Simulation summary

- Fe2Al [P-3m1]: LDA calculated band gap 0.00 eV
- Hg5SeTe4 [Cm], (010) surface, 4.6 Å film: HSE06 calculated band gap 1.91 eV